DFT results

Calculations on the reaction O-Cu(hfac)* + N2H4 → O-Cu(NHNH2)* + Hhfac (co-reactant's ligand exchange; following O-H* + Cu(hfac)2 → O-Cu(hfac)* + Hhfac; the grafted Cu is bonded to one O of the surface) on α-cristobalite SiO2(101) with 4.9 single silanols per nm² (1.63 nm² cell) with HSE06-D3(BJ)//r²SCAN+rVV10 (remark: r2SCAN+rVV10 missed its lab check on barriers) yield an activation barrier (from the adsorbed state) of 1.87 eV, a transition-state energy (relative to the separated reactants) of 0.32 eV, a reverse barrier (from the adsorbed products) of 0.06 eV and an overall barrier (largest rise from any state to a later one, desorption included) of 1.92 eV.
Calculations on osmium substituting for cobalt (OsCo) in CoSi₂ in Fm3̄m with PBEsol on r²SCAN geometries (remark: not checked against measurements) yield a solution energy (against bulk Os and bulk Co) of 1.57 eV.
With rev-vdW-DF2, we obtain for a bilayer of GaSe-type Ga2SSe (S-Ga-Ga-Se from the bottom) midway between AbbA BccB and AbbA CaaC stacking (sites lettered from the bottom, anions in capitals) (remark: not checked against measurements) an electrostatic potential step (vacuum above minus below) of 501.9 mV.
Calculations on an O atom (bonded to 4 In; 2.67 Å from the defect) at an O vacancy (charge 0; the missing O was bonded to 4 In; nearest metals In at 1.9 Å, In at 1.9 Å, In at 2.3 Å, In at 2.4 Å and In at 3.8 Å) in amorphous In-Zn oxide (In:Zn = 5:1) with r2SCAN meta-GGA (remark: such values missed their lab check; a learned potential made the glass; it may ionize in a larger cell) yield a quadrupole coupling C_Q of ¹⁷O of -2.37 MHz and a field-gradient asymmetry η of 0.57.